Calculated properties

DFT (r2SCAN) run on Sr3In2O6 (I4/mmm, No. 139) finished: vertical energy gap from the conduction band edge to the next band up = 2.08 eV, minimum splitting between the top two valence bands near the VBM = 0.05 eV, minimum eigenvalue of the hole effective-mass tensor = 0.62 m0, magnitude of the exchange splitting of the valence band edge = 0.00 eV, splitting between the top two valence bands at the VBM = 0.05 eV
r²SCAN+rVV10 run on CuMnGaS3 (Cm, No. 8) finished: vertical energy gap from the conduction band edge to the next band up = 0.45 eV, minimum splitting between the top two valence bands near the VBM = 0.23 eV, minimum eigenvalue of the hole effective-mass tensor = 0.47 m0, hole effective mass in the heaviest direction = 35.12 m0, magnitude of the exchange splitting of the valence band edge = 0.00 eV, splitting between the top two valence bands at the VBM = 0.84 eV
r²SCAN+rVV10 run on thallium tantalum selenide (I-43m, No. 217) finished: vertical energy gap from the conduction band edge to the next band up = 0.15 eV, minimum splitting between the top two valence bands near the VBM = 0.20 eV, minimum eigenvalue of the hole effective-mass tensor = 0.83 m0, hole effective mass in the heaviest direction = 0.83 m0, magnitude of the exchange splitting of the valence band edge = 0.00 eV, splitting between the top two valence bands at the VBM = 0.41 eV
DFT (r2SCAN) run on BaSrInSbO6 (F-43m, No. 216) finished: vertical energy gap from the conduction band edge to the next band up = 3.78 eV, minimum splitting between the top two valence bands near the VBM = 0.00 eV, minimum eigenvalue of the hole effective-mass tensor = 2.02 m0, hole effective mass in the heaviest direction = 2.02 m0, magnitude of the exchange splitting of the valence band edge = 0.00 eV, splitting between the top two valence bands at the VBM = 0.00 eV
DFT (r2SCAN) run on CuAl5Se8 (F-43m, No. 216) finished: vertical energy gap from the conduction band edge to the next band up = 0.22 eV, minimum splitting between the top two valence bands near the VBM = 0.00 eV, minimum eigenvalue of the hole effective-mass tensor = 1.13 m0, hole effective mass in the heaviest direction = 1.13 m0, magnitude of the exchange splitting of the valence band edge = 0.00 eV, splitting between the top two valence bands at the VBM = 0.31 eV
r²SCAN+rVV10 run on calcium plumbate (Pbam, No. 55) finished: vertical energy gap from the conduction band edge to the next band up = 1.35 eV, minimum splitting between the top two valence bands near the VBM = 0.25 eV, minimum eigenvalue of the hole effective-mass tensor = 1.13 m0, hole effective mass in the heaviest direction = 4.51 m0, magnitude of the exchange splitting of the valence band edge = 0.00 eV, splitting between the top two valence bands at the VBM = 0.35 eV
DFT (r2SCAN) run on NaTbSe2 (R-3m, No. 166) finished: vertical energy gap from the conduction band edge to the next band up = 3.00 eV, minimum splitting between the top two valence bands near the VBM = 0.00 eV, minimum eigenvalue of the hole effective-mass tensor = 0.57 m0, hole effective mass in the heaviest direction = 2.83 m0, magnitude of the exchange splitting of the valence band edge = 0.00 eV, splitting between the top two valence bands at the VBM = 0.00 eV
r²SCAN+rVV10 run on orthorhombic tin tungstate finished: vertical energy gap from the conduction band edge to the next band up = 0.05 eV, minimum splitting between the top two valence bands near the VBM = 0.00 eV, minimum eigenvalue of the hole effective-mass tensor = 1.82 m0, hole effective mass in the heaviest direction = 3.74 m0, magnitude of the exchange splitting of the valence band edge = 0.00 eV, splitting between the top two valence bands at the VBM = 0.21 eV
r²SCAN+rVV10 run on tristrontium aluminate (I4/mmm, No. 139) finished: vertical energy gap from the conduction band edge to the next band up = 1.77 eV, minimum splitting between the top two valence bands near the VBM = 0.07 eV, minimum eigenvalue of the hole effective-mass tensor = 0.76 m0, magnitude of the exchange splitting of the valence band edge = 0.00 eV, splitting between the top two valence bands at the VBM = 0.11 eV
DFT (r2SCAN) run on Pb3Ti2O7 (I4/mmm, No. 139) finished: vertical energy gap from the conduction band edge to the next band up = 0.00 eV, minimum splitting between the top two valence bands near the VBM = 0.17 eV, minimum eigenvalue of the hole effective-mass tensor = 0.39 m0, hole effective mass in the heaviest direction = 2.65 m0, magnitude of the exchange splitting of the valence band edge = 0.00 eV, splitting between the top two valence bands at the VBM = 0.33 eV
DFT (r2SCAN) run on TbAgSe2 (I41md, No. 109) finished: vertical energy gap from the conduction band edge to the next band up = 0.23 eV, minimum splitting between the top two valence bands near the VBM = 0.00 eV, minimum eigenvalue of the hole effective-mass tensor = 0.34 m0, hole effective mass in the heaviest direction = 4.30 m0, magnitude of the exchange splitting of the valence band edge = 0.00 eV, splitting between the top two valence bands at the VBM = 0.00 eV
r²SCAN+rVV10 run on ditellurium pentoxide (P21, No. 4) finished: vertical energy gap from the conduction band edge to the next band up = 2.18 eV, minimum splitting between the top two valence bands near the VBM = 0.20 eV, minimum eigenvalue of the hole effective-mass tensor = 2.15 m0, hole effective mass in the heaviest direction = 6.61 m0, magnitude of the exchange splitting of the valence band edge = 0.00 eV, splitting between the top two valence bands at the VBM = 0.53 eV